{"compound": "Sn3Se2Br2", "space_group": "C2/m", "method": "DFT-r2SCAN", "r2SCAN high-frequency relative permittivity": 10.09}
{"compound": "TlLaO2", "space_group": "R-3m", "method": "DFT-r2SCAN", "r2SCAN high-frequency relative permittivity": 6.01}
{"compound": "InI", "space_group": "Cmcm", "method": "DFT-r2SCAN", "r2SCAN high-frequency relative permittivity": 8.20, "experiment": "electronic permittivity 7.7"}
{"compound": "fergusonite lanthanum niobate", "method": "DFT-r2SCAN", "r2SCAN high-frequency relative permittivity": 4.41}